DFT results

Q: What does DFT-r2SCAN give for Sc2ZnSb (Amm2)?
A: The 5p orbital population per Sb atom (occupied states) is 4.1 and the centre of gravity of the occupied Sb 5p states with respect to the Fermi energy is -3.41 eV.

Q: What does DFT-r2SCAN give for hexagonal Ca₂LaAg₆ (P6/mmm)?
A: The 5d orbital population per La atom (occupied states) is 2.3, the centre of gravity of the occupied La 5d states with respect to the Fermi energy is -2.17 eV, the 4f orbital population per La atom (occupied states) is 0.2, the centre of gravity of the occupied La 4f states with respect to the Fermi energy is -2.00 eV, the 4d orbital population per Ag atom (occupied states) is 9.9 and the centre of gravity of the occupied Ag 4d states with respect to the Fermi energy is -5.02 eV.

Q: What does r2SCAN+rVV10 give for monoclinic AsO₂ (Pc)?
A: The 4s orbital population per As atom (occupied states) is 1.0, the occupied As 4s band center relative to the valence band maximum is -7.67 eV, the 4p orbital population per As atom (occupied states) is 1.4, the occupied As 4p band center relative to the valence band maximum is -4.76 eV, the 2p orbital population per O atom (occupied states) is 4.9 and the occupied O 2p band center relative to the valence band maximum is -3.08 eV.

Q: What does DFT-r2SCAN give for orthorhombic CaLaMg₄Pt₂ (Amm2)?
A: The 5d orbital population per La atom (occupied states) is 2.7, the centre of gravity of the occupied La 5d states with respect to the Fermi energy is -2.03 eV, the 4f orbital population per La atom (occupied states) is 0.2, the centre of gravity of the occupied La 4f states with respect to the Fermi energy is -1.84 eV, the 5d orbital population per Pt atom (occupied states) is 9.4 and the centre of gravity of the occupied Pt 5d states with respect to the Fermi energy is -3.36 eV.

Q: What does DFT-r2SCAN give for rhombohedral Nb₂W₅ (R-3m)?
A: The 4d orbital population per Nb atom (occupied states) is 4.3, the centre of gravity of the occupied Nb 4d states with respect to the Fermi energy is -2.45 eV, the 5d orbital population per W atom (occupied states) is 4.9 and the centre of gravity of the occupied W 5d states with respect to the Fermi energy is -2.58 eV.

Q: What does DFT-r2SCAN give for orthorhombic Zr₃TiIn (Cmcm)?
A: The 5p orbital population per In atom (occupied states) is 2.4 and the centre of gravity of the occupied In 5p states with respect to the Fermi energy is -2.14 eV.

Task: estimate the r2SCAN+rVV10 result for orthorhombic Y₃BiSe (Pnma).
Answer: 4p orbital population per Se atom (occupied states) 4.5 and centre of gravity of the occupied Se 4p states with respect to the Fermi energy -5.04 eV

Task: estimate the DFT-r2SCAN result for ScNb6Sn6 (P6/mmm).
Answer: 3d orbital population per Sc atom (occupied states) 1.8, centre of gravity of the occupied Sc 3d states with respect to the Fermi energy -1.47 eV, 4d orbital population per Nb atom (occupied states) 4.3, centre of gravity of the occupied Nb 4d states with respect to the Fermi energy -2.14 eV, 5s orbital population per Sn atom (occupied states) 1.3 and centre of gravity of the occupied Sn 5s states with respect to the Fermi energy -7.77 eV